Calculated properties

Task: estimate the DFT (PBE) result for a (311) slab of cubic SrF2 (Fm-3m) (film thickness 13.9 Å) (remark: doubtful: it includes the strain energy of another functional's geometry).
Answer: surface energy 0.88 J/m2
Experimentally, SrF2 (fluorite, Fm-3m) has a surface energy of 0.26 J/m² (controlled cleavage).

Task: estimate the DFT (PBEsol) result for a (100) slab of Ga2PSb (Pmn2_1) (film thickness 4.1 Å) (remark: doubtful: it includes the strain energy of another functional's geometry).
Answer: surface energy 0.47 J/m2